r2SCAN+rVV10 gives Li₃LuAt₆ (space group C2) a calculated density of 6.49 g/cm3 and an energy relative to the most stable decomposition products of 33 meV/atom.
PBEsol predicts that Mg₁₀N (space group R3̄m) has a room-temperature resistivity of 9.4 μΩ·cm.
r2SCAN+U with the gap of HSE06, with independent particles gives ilmenite-type CuVO₃ (space group R3̄) (gap: HSE06, wavelength: 240, period: 100, width: 30, height: 150) a film refractive index at 240 nm of 2.46 and a film extinction coefficient at 240 nm of 1.58.
an optimally tuned hybrid (PBE-based) gives Te3SeO8 (space group P-1) a tuned short-range exact-exchange admixture of 24.3 % and a spread of the Wannier function used for tuning of 0.95 Å².
r2SCANh, of the electrons alone, at long wavelengths gives Hg₆Cd₂ZrTi₇O₂₄ (space group R3) a refractive index n of 2.449 and a birefringence magnitude of 0.031.
r2SCAN+U gives PtTiO4 (space group Cmmm) (temperature: 300) a lattice thermal conductivity along the most conductive direction at 300 K (BTE, r2SCAN+U) of 48.49 W/mK, an average κ_L at 300 K without isotope scattering (r2SCAN+U, phonon BTE) of 28.91 W/mK, a Γ_4ph/Γ_total of heat-carrying phonons at 300 K (r2SCAN+U, BTE) of 6.3 %, a mean free path at which the normalized cumulative κ_ph reaches 0.5 at 300 K in r²SCAN+U BTE calculations of 55.2 nm, a κ_L along a at 300 K (BTE, r2SCAN+U) of 18.44 W/mK and a r2SCAN+U phonon thermal conductivity in the b direction at 300 K from the Boltzmann transport equation of 19.12 W/mK.
r2SCAN gives TlCu₃S₂ (space group P2₁/c) an elastic shear modulus of 15 GPa and an elastic modulus (E) of 41 GPa.
a photodiode's simulation (drift-diffusion, with HSE06's gap and AMSET on r2SCAN's bands) predicts that LuYGaSbO₇ (space group C2/c) has a photodiode cut-off frequency of 3.73 GHz, a bandwidth-efficiency product of 3.69 GHz, a photocurrent density at saturation of 276.0 A/cm² and a QE at 248 nm of 99 %.